We ran DFT-HSE06 on MgCd₂Te₃ in Cc, #9 and found that its calculated VBM–CBM gap is 2.08 eV.

We ran DFT-r2SCAN on Sc2CoZn in P4/mmm and found that its formation enthalpy is -0.38 eV per atom.